DFT results

* cubic PbSi3Te4 (Pm-3m): r²SCAN+rVV10 net magnetic moment 0.0 μB/atom
* monoclinic Hg12Cd11VO24 (C2/m): r²SCANh (remark: the magnetic order is undecided) net magnetic moment 0.0 μB/atom
* orthorhombic YMg10Ag2 (Fmmm): DFT (r2SCAN) net magnetic moment 0.0 μB/atom
* Sc2Zr (C2/m): r²SCAN+rVV10 (remark: the magnetic order is undecided) net magnetic moment 0.2 μB/atom
* orthorhombic Sr2AuZn (Amm2): r²SCAN+rVV10 net magnetic moment 0.0 μB/atom
* monoclinic Ag40GaSb7S32 (Cm): r²SCANh net magnetic moment 0.0 μB/atom
* triclinic Al17O21N3 (P1): DFT (r2SCAN) net magnetic moment 0.0 μB/atom
* orthorhombic GdCrO3: DFT (r2SCAN) (remark: the magnetic order is undecided) net magnetic moment 0.0 μB/atom